Calculations on rhombohedral Ag2AlGaO4 (space group R-3m) (m/n superlattice, m = 1, n = 1) with HSE06 yield a mass per unit volume of 6.776 g cm⁻³, an average nearest-neighbor distance ⟨dNN⟩ of 1.994 Å, a cell length a of 2.942 Å, a cell parameter along the c axis of 36.92 Å, a mean interatomic distance between gallium and its 6 nearest neighbouring atoms of 1.980 Å and a mean interatomic distance between aluminum and its 6 nearest neighbouring atoms of 1.941 Å.
Calculations on TiPtPdAu (space group I-4m2) with EAM (force field) yield a mean atomic volume of 16.1 Å^3/atom.
With MVS, we obtain for Ti2GaGe (space group P63/mmc) an electronic DOS in a window of about ±0.4 eV centered on the Fermi energy of 0.504 states/eV per atom.
Calculations on GdAsO4 (space group I41/amd) with PBEsol yield a mean atomic volume of 13.5 Å^3/atom.